First-principles data

## Mg$_{6}$Ir$_{2}$Rh (#164)
DFT-r2SCAN results
density of states within about 0.2 eV of the Fermi energy: 0.307 states/eV per atom

## PbTi$_{3}$O$_{7}$ (#11), In atom occupying a Ti lattice site (InTi) (site 3 of 3), site fraction 1/12
DFT-r2SCAN results
a: 6.659 angstrom
lattice parameter b: 3.806 angstrom
c-axis length: 10.80 angstrom
average nearest-neighbor distance at the 6-coordinate dopant site: 2.139 angstrom
volume change per atom: 1.370 %

## Ru$_{3}$Ge$_{7}$ (#229), neutral vacancy on the Ru sublattice (VRu), 40-atom supercell, Ge-rich conditions
BEEF-vdW results
remark: doubtful: it includes the strain energy of another functional's geometry
formation energy E$_{f}$: 1.02 eV

## BiSeI (#11)
PET-OMat-S+D3(BJ) (machine-learned potential) results
bulk elastic modulus: 17 GPa